DFT results

| compound | functional | remark | result |
|---|---|---|---|
| orthorhombic TiGe$_{2}$ (010)/fcc Co (111) junction | r²SCAN+rVV10 | - | work of separation 3.05 J/m²; shortest distance across 2.37 Å; contact potential -0.51 eV |
| Lu$_{5}$Si$_{3}$/Si (111) interface, with segregated Au | r²SCAN | - | interface energy 0.38 J/m² |
| orthorhombic K$_{2}$PtS$_{2}$ (011)/cubic BAs (110) junction | r²SCAN+rVV10 | - | work of separation 0.38 J/m²; shortest distance across 3.30 Å; interface dipole -1.65 eV |
| vertical SiH/WS$_{2}$ heterostructure of monolayers | r²SCAN+rVV10 | - | binding energy 9.94 meV/Å²; spacing 2.711 Å; interface dipole -0.021 eV |
| tetragonal WSi$_{2}$ (001)/tetragonal Pd$_{4}$S (001) junction | r²SCAN+rVV10 | - | work of separation 4.68 J/m²; shortest distance across 2.23 Å; contact potential -0.17 eV |
| GaN covered by Zr$_{0.8}$Ga$_{0.2}$O$_{1.9}$ | r²SCAN with hybrid band edges | a learned potential made the glass; this method failed a lab check: barrier for electrons | electron barrier 1.258 eV |
| hexagonal Re (10$\bar{1}$0) contact to orthorhombic Ca$_{2}$Si (001) | r²SCAN+rVV10 with HSE06 band edges | this method failed a lab check: a barrier's change between two metals on one substrate | electron barrier 0.62 eV; hole barrier 0.06 eV |
| CoTa/SiO$_{2}$ stack | r²SCAN | a learned potential made the glass | effective work function 4.098 eV; work function of the parted electrode 4.014 eV |
| Ru (11$\bar{2}$0)–MoS$_{2}$ monolayer interface | r²SCAN+rVV10 | - | unrelaxed work of separation 2.235 J/m²; spacing 1.939 Å; work function of the contact 4.454 eV; change of vacuum level on adding the sheet 0.612 eV |
| Ga (010) on top of NiSi$_{2}$ (110) | r²SCAN+rVV10 | - | work of separation 2.05 J/m²; work of adhesion (at most twice the metal's surface energy) 2.05 J/m²; contact angle 57 degrees; spacing 2.14 Å |
| Sr$_{0.5}$Ca$_{0.5}$Hf$_{0.75}$Sn$_{0.25}$O$_{3}$/SrSnO$_{3}$ heterojunction on a (001) AgTa$_{0.5}$Nb$_{0.5}$O$_{3}$ substrate | a dielectric-dependent hybrid + spin-orbit coupling | this method failed a lab check: barrier for electrons | electron barrier from the first layer into the second -2.571 eV |
| rhombohedral RbHoSe$_{2}$ (0001)/tetragonal ZrO$_{2}$ (101) junction | r²SCAN+rVV10 | - | work of separation 0.20 J/m²; shortest distance across 3.09 Å; interface dipole -1.09 eV |